Relaxed structures from a DFT study of Ni(CH3N(CH2)CH2CH2N(CH3)CH3)Cl2 adsorbed on Al/Ni-terminated NiAl(110)

They can include metastable forms and reference structures, such as a clean host or a free molecule. Learned potentials proposed many of the starting structures, and made any amorphous part.

A slab (Al56C6Cl2H15N2Ni57, net moment 0.3 μB), relaxed in rev-vdW-DF2 with the first 56 atoms held:
138
Lattice="14.112 0 0 -4.704 11.6418 0 0 0 25" pbc="T T F"
Ni 0 0 6
Ni 7.056 0 6
Al 4.704 0.832 6
Al 11.76 0.832 6
Ni 2.352 1.663 6
Ni 9.408 1.663 6
Al 0 2.495 6
Al 7.056 2.495 6
Ni 4.704 3.326 6
Ni 11.76 3.326 6
Al 2.352 4.158 6
Al 9.408 4.158 6
Ni 0 4.989 6
Ni 7.056 4.989 6
Al -2.352 5.821 6
Al 4.704 5.821 6
Ni 2.352 6.652 6
Ni 9.408 6.652 6
Al 0 7.484 6
Al 7.056 7.484 6
Ni -2.352 8.316 6
Ni 4.704 8.316 6
Al 2.352 9.147 6
Al 9.408 9.147 6
Ni 0 9.979 6
Ni 7.056 9.979 6
Al -2.352 10.81 6
Al 4.704 10.81 6
Ni 3.528 0 8.037
Ni 10.584 0 8.037
Al 1.176 0.832 8.037
Al 8.232 0.832 8.037
Ni 5.88 1.663 8.037
Ni 12.936 1.663 8.037
Al 3.528 2.495 8.037
Al 10.584 2.495 8.037
Ni 1.176 3.326 8.037
Ni 8.232 3.326 8.037
Al -1.176 4.158 8.037
Al 5.88 4.158 8.037
Ni 3.528 4.989 8.037
Ni 10.584 4.989 8.037
Al 1.176 5.821 8.037
Al 8.232 5.821 8.037
Ni -1.176 6.652 8.037
Ni 5.88 6.652 8.037
Al 3.528 7.484 8.037
Al 10.584 7.484 8.037
Ni 1.176 8.316 8.037
Ni 8.232 8.316 8.037
Al -1.176 9.147 8.037
Al 5.88 9.147 8.037
Ni -3.528 9.979 8.037
Ni 3.528 9.979 8.037
Al 1.176 10.81 8.037
Al 8.232 10.81 8.037
Al 4.689 0.827 10.043
Ni 2.353 1.664 10.042
Al 0.035 2.518 10.017
Ni 4.687 3.329 10.03
Ni 11.782 3.317 10.02
Al 9.432 4.153 10.037
Ni 0.008 5.015 10.033
Ni -2.349 8.319 10.043
Ni 4.686 8.307 10.035
Ni -0.005 9.989 10.045
Al 4.693 10.786 10.042
Ni 7.053 0.012 10.084
Ni 14.102 0.002 10.07
Al 11.749 0.807 10.104
Ni 9.393 1.604 10.117
Al 7.048 2.499 10.073
Al 2.353 4.169 10.071
Ni 7.073 5.004 10.056
Al 4.705 5.818 10.07
Al 11.752 5.826 10.082
Ni 9.389 6.636 10.092
Ni 2.354 6.66 10.051
Al 0.001 7.496 10.067
Al 7.057 7.475 10.067
Al 2.33 9.145 10.051
Al 9.419 9.143 10.066
Ni 7.081 9.975 10.073
Al -2.359 10.811 10.071
Ni 13.039 1.745 11.901
Ni 8.235 3.458 11.927
Ni 3.526 0.01 11.988
Ni 5.802 1.648 11.95
Ni 1.169 3.343 11.99
Ni 3.519 5.002 11.998
Ni 10.543 4.975 12.019
Ni 5.894 6.65 11.997
Ni -1.163 6.683 11.993
Ni 1.175 8.324 12
Ni 8.235 8.319 11.978
Ni -3.54 9.984 12.002
Ni 3.463 9.972 11.952
Ni 5.772 11.557 12.026
Al 10.633 2.472 12.093
Al -1.181 4.21 12.133
Al 5.878 9.116 12.119
Al 1.208 0.84 12.19
Al 3.508 2.514 12.207
Al 5.865 4.159 12.161
Al 1.174 5.833 12.204
Al 3.532 7.494 12.21
Al 10.59 7.49 12.19
Al -1.184 9.16 12.202
Al 1.146 10.809 12.205
Al 8.182 0.91 12.331
Al 8.249 10.842 12.363
Al 8.227 5.847 12.579
H 12.201 1.598 13.861
Ni 9.603 3.369 13.949
C 6.096 10.878 13.913
H 5.901 9.842 14.26
N 7.503 11.197 14.342
H 5.35 11.471 14.46
Cl 8.147 1.533 14.574
C 12.36 0.977 14.77
H -1.331 3.555 14.81
Cl 8.463 5.444 14.83
H 7.95 9.242 15.006
H 13.413 1.111 15.057
C 7.997 10.271 15.39
H 11.77 4.842 15.513
C 12.114 3.808 15.646
H 9.046 10.511 15.616
N 10.946 2.903 15.665
H 10.498 0.873 15.921
C 11.406 1.489 15.861
H 7.387 10.348 16.306
H -1.424 3.727 16.591
H 11.903 1.435 16.85
C 10.122 3.244 16.849
H 9.812 4.293 16.788
H 9.228 2.608 16.873
H 10.703 3.09 17.779
